Crystal, Symmetry, Theory, Formation energy per atom [eV atom⁻¹]
NiCoMgSi2, P4/nmm, PBEsol, -0.46